crystal, symmetry, method, remark, bulk modulus B [GPa]
Ca2ZnSn, "Amm2, no. 38", LDA, doubtful: it relaxed to a cell whose proportions differ from the given one's by over 8%, 41
Ag3PdZn4, "R-3m, no. 166", SevenNet-0 (machine-learned potential), -, 93